Computed values

Compound & Space group & Case & Theory & Remark & Result \\
\hline
Hf₂ZrS₄Se₂ & Cm, No. 8 & 2D form, 2-layer & rVV10 & - & hole mass (harmonic mean over directions) 0.230 m_e \\
Sc₄Cu₃AgO₈ & Imm2, No. 44 & - & DFT-r2SCAN & doubtful & hole mass (harmonic mean over directions) 5.329 m_e \\
Bi2Se2Te & R3m & - & DFT (LDA) & - & hole mass (harmonic mean over directions) 0.548 m_e \\
SnPtO4 & C2/m & sheet, 2 layers & HSE06+D3 & doubtful & hole mass (harmonic mean over directions) 2.571 m_e \\
ordered Ba₁.₅Sr₀.₅CuAsO & Pm, No. 6 & - & SOGGA11 & - & hole mass (harmonic mean over directions) 0.390 m_e; energy of mixing from Ba2CuAsO and Sr2CuAsO in the P21/m structure 8.470 meV/atom \\
ordered Sn₀.₅Ge₀.₅Sb₂Te₄ & C2/m, No. 12 & 2D form, 1-layer-thick film & r²SCAN+rVV10 & - & hole mass (harmonic mean over directions) 0.377 m_e \\
Sc2Ge2Se5 & Cm & - & DFT-PBEsol & doubtful & hole mass (harmonic mean over directions) 0.331 m_e \\
PbGeN₆Br₂ & Pm, No. 6 & - & DFT-PBEsol & doubtful & hole mass (harmonic mean over directions) 2.127 m_e \\
germanium(II) oxide (GeO) & Pca2₁, No. 29 & - & rVV10 & - & hole mass (harmonic mean over directions) 1.096 m_e \\
calcium metatantalate (CaTa₂O₆) & C2/m, No. 12 & - & DFT-r2SCAN & doubtful & hole mass (harmonic mean over directions) 1.421 m_e \\
ordered CuCNTe₀.₂₅Se₀.₂₅S₀.₅ & Cm, No. 8 & - & DFT-PBEsol & - & hole mass (harmonic mean over directions) 0.483 m_e; energy of mixing from Cu2C2N2SeS and Cu2C2N2TeS in the Pm structure 1.578 meV/atom \\
La₂SeF₂Cl₂ & R3̄m, No. 166 & 2D form, 1-layer-thick film & rVV10 & - & hole mass (harmonic mean over directions) 0.624 m_e \\
ordered Cd₀.₆Zn₀.₄Se₀.₂Te₀.₈ & R3m, No. 160 & - & DFT-r2SCAN & - & hole mass (harmonic mean over directions) 0.241 m_e \\
ordered RbAgCd₀.₅Hg₀.₅Se₂ & C222, No. 21 & - & DFT-r2SCAN & doubtful & hole mass (harmonic mean over directions) 1.463 m_e \\
ScSb₅Se₃Te₆ & Cm, No. 8 & - & rVV10 & - & hole mass (harmonic mean over directions) 0.233 m_e \\
Li₂TlICl₂ & I4̄2m, No. 121 & - & DFT-PBEsol & - & hole mass (harmonic mean over directions) 1.103 m_e; highest zone-centre vibration of the computed cell 391.8 cm⁻¹; energy of mixing from Li2TlI3 and Li2TlCl3 in the P-4m2 structure -2.682 meV/atom \\